Calculated properties

compound & symmetry & system & theory & remark & result \\
\hline
amorphous In-Ga-Zn-O (In:Ga:Zn = 1:3:6) & - & O atom (bonded to 2 Ga and 1 Zn; 3.93 Å from the defect) at interstitial H (charge +1; as a hydroxyl; nearest metals Zn at 2.4 Å, Zn at 2.5 Å, Zn at 2.5 Å, Zn at 2.6 Å and Ga at 2.8 Å) & LAK on r²SCAN geometries & such values missed their lab check; a learned potential made the glass & quadrupole coupling C_Q of ¹⁷O 5.16 MHz \\
the gas-phase dissociative electron attachment e⁻ + GaMe2(NH3) → GaMe(NH3) + CH3⁻ & - & - & PBE0-D3(BJ)//ωB97X-D3(BJ) & not checked against measurements & thermochemical threshold energy at 0 K 1.75 eV \\
gas-phase reaction IrF3 → IrF2 + F & - & - & a collision-limit estimate on r²SCAN-D4//PBE0-D3(BJ) & not checked against measurements & log10 of an upper bound on the high-pressure rate constant in s⁻¹ (200 °C) -20.2; log10 of an upper bound on the high-pressure rate constant in s⁻¹ (300 °C) -13.9; log10 of an upper bound on the high-pressure rate constant in s⁻¹ (400 °C) -9.5 \\
bixbyite indium sesquioxide & - & nitrogen-nitrogen pair (N_O–N_O), charge +1, spin 1/2, about C2 symmetry, nucleus: In with 5 O at 2.11 to 2.24 Å and 1 N at 2.30 Å, 2.3 Å from the atom with the most spin, mean of 2 alike & r²SCAN on HSE06 geometries & - & quadrupole coupling eQVzz/h of ¹¹⁵In -108 MHz; net spin on the atom (in its Voronoi cell) 0.001 electrons \\
gas-phase reaction Hf(vinyl)(NMe2)3 → HfH(NMe2)3 + C2H2 & - & - & ωB97M-V//PBE0-D3(BJ) & not checked against measurements & activation enthalpy at 298 K (one step) 195.2 kJ/mol; Gibbs energy of activation at 298 K and 1 bar (one step) 198 kJ/mol; Gibbs energy of activation at 500 K and 1 bar (one step) 199 kJ/mol; Gibbs energy of activation at 700 K and 1 bar (one step) 199 kJ/mol \\
amorphous In-Ga-Zn-O (In:Ga:Zn = 10:1:1) & - & O atom (bonded to 4 In; 2.72 Å from the defect) at an O vacancy (charge 0; the missing O was bonded to 4 In; nearest metals In at 1.9 Å, In at 2.1 Å, In at 2.3 Å, In at 2.3 Å and In at 3.4 Å) & r2SCAN & such values missed their lab check; a learned potential made the glass & quadrupole coupling C_Q of ¹⁷O -2.20 MHz; field-gradient asymmetry η 0.48 \\
gas-phase ligand-exchange reaction TiI4 + SiCl4 → TiClI3 + SiCl3I & - & - & PBE0-D3(BJ)//ωB97X-D3(BJ) & not checked against measurements & activation enthalpy at 298 K (from separated reactants, singlet path) 108.4 kJ/mol \\
*C2H5 → *CH3CH + *H over Cu(111) & - & - & RPBE//rev-vdW-DF2 & - & activation barrier from the adsorbed reactant 1.24 eV \\
amorphous In-Ga-Zn-O (In:Ga:Zn = 3:1:1) & - & O atom (bonded to 1 In, 2 Ga and 1 Zn at 1.87 to 2.32 Å), quenched structure 4, no defects & HSE06 on r²SCAN geometries & such values missed their lab check; a learned potential made the glass & quadrupole coupling C_Q of ¹⁷O -2.10 MHz \\
non-polar orthorhombic (Pbcn) HfO2 with Ce on 6.25% of the cation sites, with the dopants filling adjacent cation planes in turn, normal to the polar phase's c axis & - & unstrained Hf30Ce2O64 supercell & LDA & - & shortest edge of the pseudocubic cell 4.935 Å; middle edge of the pseudocubic cell 5.151 Å; longest edge of the pseudocubic cell 5.607 Å \\
diamond cubic elemental silicon & Fd-3m & substitutional iridium dopant, defect charge of +1 & HSE06 & from a small supercell, whose images affect the defect strongly & on-site force constant of Ir (in any direction) 18.0 eV/Å² \\
OH-terminated a-WO3 (4.1 OH/nm²) as a model for tungsten native oxide & - & reaction O-H* + Hf(NEtMe)4 → O-Hf(NEtMe)3* + HNEtMe (Hf(NEtMe)4 = tetrakis(ethylmethylamido)hafnium), surface cell area 1.46 nm², p = 10 Pa & transition-state theory on rev-vdW-DF2//r²SCAN+rVV10 & this method missed its lab check on sticking probabilities; an upper limit; no saddle was found; one patch of a glass that a learned potential made & log10 of the reaction probability per collision (250 °C) 0.0 \\
amorphous In-Ga-Zn-O (In:Ga:Zn = 2:1:1) & - & O atom (bonded to 1 In, 1 Ga and 1 Zn; to 1 In, 1 Ga and 2 Zn without the defect; 3.05 Å from the defect) at an O vacancy (charge +2; the missing O was bonded to 1 In, 2 Ga and 1 Zn; nearest metals Ga at 2.1 Å, Ga at 2.2 Å, In at 2.7 Å, Ga at 3.0 Å and Zn at 3.1 Å) & HSE06 on r²SCAN geometries & such values missed their lab check; a learned potential made the glass; includes a lasting rearrangement of the glass & quadrupole coupling C_Q of ¹⁷O 2.28 MHz \\
charge-compensated Y/Ce co-doped polar orthorhombic ZrO2 (Pca2_1) with Y on 12.5% and Ce on 6.25% of cation sites and vacancies on 3.12% of O sites & - & fully relaxed Zr26Y4Ce2O62 supercell, one special quasi-random structure & r²SCAN+rVV10 & the polar phase is strongly distorted & effective coordination number of Y 6.7; mean bond length of Y 2.279 Å; effective coordination number of Zr 6.5; mean bond length of Zr 2.144 Å; effective coordination number of Ce 7.5; mean bond length of Ce 2.319 Å \\
W substituting for Al at the Σ3 (111)[1-10] symmetric tilt grain boundary in CsCl-type RuAl & - & substituting on the most open Al site, one solute atom per 0.62 nm² & r2SCAN & not checked against measurements & segregation energy from a substitutional site in bulk RuAl (negative if bound) 1.00 eV \\
amorphous TiO2 with 4.1×10¹⁴ OH/cm² & - & reaction O-H* + Hf(NMe2)4 → O-Hf(NMe2)3* + HNMe2 (Hf(NMe2)4 = tetrakis(dimethylamido)hafnium) at a full inhibitor layer of trimethoxy(propyl)silane (bound by Si(nPr)(OMe)3 + H* → SiC5H13O2* + CH4O; 2.0 per nm²), less one molecule per cell,, surface cell area 1.46 nm², p = 10 Pa & transition-state theory on r²SCAN+rVV10 & not checked against measurements; from a constrained structure, not a true saddle; one patch of a glass that a learned potential made; with estimated vibrations & log10 of the net rate per site in s⁻¹, ignoring competing reactions (150 °C) 3.2; log10 of the net rate per site in s⁻¹, ignoring competing reactions (250 °C) 1.5; log10 of the net rate per site in s⁻¹, ignoring competing reactions (350 °C) 0.3 \\